Computed values

## AlN, layered hexagonal, buckling suppressed by constraint, cation-site dopants Ca (8.33%) and Hf (8.33%), clamped to the wurtzite phase's (0001) plane at +1% biaxial strain, one quasi-random Al40Ca4Hf4N48 cell
r2SCAN+rVV10 results
remark: not checked against measurements
total energy difference with respect to the wurtzite-phase film: 297.6 meV per formula unit

## layered hexagonal AlN, held flat, with Hf substituted on 6.25% of cation sites and 2.08% of cation sites left vacant for charge compensation, clamped to the wurtzite phase's (0001) plane at -1% biaxial strain, one quasi-random Al44Hf3N48 cell
r²SCAN results
remark: not checked against measurements
total energy difference with respect to the wurtzite-phase film: 427.7 meV per formula unit

## layered hexagonal (held flat) AlN with Mg on 16.7% of the cation sites and Ti on 16.7% of the cation sites, clamped to the wurtzite phase's (0001) plane at 0% biaxial strain, one quasi-random Al32Mg8Ti8N48 cell
HSE06 on r2SCAN+rVV10 geometries results
remark: not checked against measurements
total energy difference with respect to the wurtzite-phase film: 253.3 meV per formula unit

## layered hexagonal Al0.75Sc0.25N, held flat, with Zr substituted on 6.25% of cation sites and 2.08% of cation sites left vacant for charge compensation, clamped to the wurtzite phase's (0001) plane at +2% biaxial strain, one quasi-random Al32Sc12Zr3N48 cell
GGA-PBEsol results
remark: not checked against measurements
total energy difference with respect to the wurtzite-phase film: 67.4 meV per formula unit

## yttrium-doped AlN, hexagonal BN-like polymorph with planarity enforced, 8.33% cation-site doping, clamped to the wurtzite phase's (0001) plane at +3% biaxial strain, one quasi-random Al44Y4N48 cell
HSE06 on r2SCAN+rVV10 geometries results
remark: not checked against measurements
total energy difference with respect to the wurtzite-phase film: 204.6 meV per formula unit

## AlN, layered hexagonal, buckling suppressed by constraint, cation-site dopants Zn (16.7%) and Si (16.7%), clamped to the wurtzite phase's (0001) plane at -3% biaxial strain, one quasi-random Al32Zn8Si8N48 cell
r²SCAN results
remark: not checked against measurements
total energy difference with respect to the wurtzite-phase film: 674.0 meV per formula unit

## GaN, layered hexagonal, buckling suppressed by constraint, cation-site dopants Ca (16.7%) and Ti (16.7%), clamped to the wurtzite phase's (0001) plane at 0% biaxial strain, one quasi-random Ga32Ca8Ti8N48 cell
LDA results
remark: not checked against measurements
total energy difference with respect to the wurtzite-phase film: 363.7 meV per formula unit

## yttrium-doped AlN, hexagonal BN-like polymorph with planarity enforced, 33.3% cation-site doping, clamped to the wurtzite phase's (0001) plane at +2% biaxial strain, one quasi-random Al32Y16N48 cell
r2SCAN+rVV10 results
remark: not checked against measurements
total energy difference with respect to the wurtzite-phase film: 236.6 meV per formula unit

## GaN, layered hexagonal, buckling suppressed by constraint, cation-site dopants Zn (16.7%) and Ti (16.7%), clamped to the wurtzite phase's (0001) plane at 0% biaxial strain, one quasi-random Ga32Zn8Ti8N48 cell
LDA results
remark: not checked against measurements
total energy difference with respect to the wurtzite-phase film: 402.2 meV per formula unit

## GaN, layered hexagonal, buckling suppressed by constraint, cation-site dopants Ca (16.7%) and Zr (16.7%), clamped to the wurtzite phase's (0001) plane at -2% biaxial strain, one quasi-random Ga32Ca8Zr8N48 cell
r2SCAN+rVV10 results
remark: not checked against measurements
total energy difference with respect to the wurtzite-phase film: 406.1 meV per formula unit

## AlN, layered hexagonal, buckling suppressed by constraint, cation-site dopants Ca (8.33%) and Ti (8.33%), clamped to the wurtzite phase's (0001) plane at -2% biaxial strain, one quasi-random Al40Ca4Ti4N48 cell
GGA-PBEsol results
remark: not checked against measurements
total energy difference with respect to the wurtzite-phase film: 477.6 meV per formula unit

## GaN, layered hexagonal, buckling suppressed by constraint, cation-site dopants Mg (16.7%) and Hf (16.7%), clamped to the wurtzite phase's (0001) plane at 0% biaxial strain, one quasi-random Ga32Mg8Hf8N48 cell
GGA-PBEsol results
remark: not checked against measurements
total energy difference with respect to the wurtzite-phase film: 325.7 meV per formula unit

## layered hexagonal (held flat) Al0.75Sc0.25N with O on 6.25% of anion sites and compensating vacancies on 2.08% of cation sites, clamped to the wurtzite phase's (0001) plane at +3% biaxial strain, one quasi-random Al35Sc12N45O3 cell
GGA-PBEsol results
remark: not checked against measurements
total energy difference with respect to the wurtzite-phase film: 76.1 meV per formula unit

## AlN, layered hexagonal, buckling suppressed by constraint, cation-site dopants Mg (8.33%) and Zr (8.33%), clamped to the wurtzite phase's (0001) plane at +2% biaxial strain, one quasi-random Al40Mg4Zr4N48 cell
r2SCAN+rVV10 results
remark: not checked against measurements
total energy difference with respect to the wurtzite-phase film: 193.8 meV per formula unit